First-principles data

Neutral selenium on the tungsten site (site 3 of 4) in trigonal W4S3Se5 [P3m1, trigonal] (36-atom cell, from the pure elements) was studied in PBE+D3(BJ), where its energy of formation equals 4.94 eV.
Neutral phosphorus on the arsenic site in tetragonal Al6P5As [P-4m2, tetragonal] (48-atom cell, from the pure elements) was studied in DFT-PBEsol, where its energy of formation equals -0.32 eV.
Within DFT-PBE, a neutral missing boron atom in hexagonal MnB2 [P6/mmm, hexagonal] (24-atom cell, B-rich) (remark: not the ground state) is found to have an energy of formation of 0.44 eV.
Within DFT-PBEsol, a neutral missing nitrogen atom (site 1 of 4) in monoclinic GeSi2N4 [P21/m, monoclinic] (28-atom cell, from the pure elements) (remark: doubtful) is found to have an energy of formation of 3.59 eV.